Calculated properties

## HfHCpN adsorbed on Hf/N-terminated HfN(100)
rev-vdW-DF2 results
Bader charge on the adsorbate (net): -0.85 e
work function change upon adsorption at one adsorbate per 1.03 nm²: 0.47 eV
ω_max of the adsorbate (harmonic): 3148 cm^-1

## dimethylamine on bare RuO2 (110), molecular adsorption, coverage 0.85 nm⁻²
r2SCAN+rVV10 results
remark: the slab's magnetism is unchecked; the slab's magnetism is probably much exaggerated
Bader charge on the adsorbate (net, positive for electron loss): 0.23 e
adsorbate-induced work function change: -0.84 eV
absolute value of the Hirshfeld magnetic moment on the adsorbate: 0.00 μB

## cyclo[C(CH2CH3)CH2CH2CH2CH2]* on Rh(100)
rev-vdW-DF2 results
Bader charge on the adsorbate (net): 0.00 e
work function change upon adsorption at one adsorbate per 1.16 nm²: -0.98 eV
ω_max of the adsorbate (harmonic): 3020 cm^-1

## atomically adsorbed oxygen on the Si termination of tetragonal WSi2(112) after preadsorption of 14.5 Si atoms per nm², supercell area of 1.24 nm²
rev-vdW-DF2 results
remark: the surface itself rearranges; the layer rearranges into a lower form than its reference; an adsorbed state may be short-lived; the search may have missed a lower arrangement of the layer
Bader charge on the adsorbate (net): -1.62 e
change in work function due to adsorption: 0.10 eV
ω_max of the adsorbate (harmonic): 667 cm^-1